Ru2W2GeSi7 (space group Pm) by PBE → DOS within ~0.4 eV of E_F 0.245 states/eV per atom